First-principles data

crystal, space group, case, functional, mean electron mass [electron masses]
cubic perovskite CaHfO3, -, P = 1.5 GPa, DFT-PBEsol, 0.49
Sc2InAl2N5, C2/m, -1% biaxial strain in the (010) plane, DFT-PBEsol, 0.55